Calculated properties

In experiments on undoped MgSiO3 (enstatite, Pbca), the band gap is 8.8 eV (300 K, normal-incidence specular reflectance). At the HSE level, the H<sub>O</sub> defect in akimotoite (magnesium metasilicate) (R-3) (1 in 42) shows a theoretical maximum bandgap in the neighbourhood of the Fermi energy of 4.716 eV, a theoretical E<sub>LUMO</sub> − E<sub>HOMO</sub> of 2.417 eV, a net μ<sub>spin</sub> per cell of 1 Bohr magnetons and a maximum spin magnetic moment on a single atom of 0.108 Bohr magnetons.
At the r2SCAN+D4+SOC level, the As<sub>Se</sub> defect in Zn<sub>3</sub>Se<sub>2</sub>Te (Imm2) (1 in 10) (remark: doubtful: it includes the strain energy of another functional's geometry) shows a ΔE<sub>sub</sub> of 1.94 eV.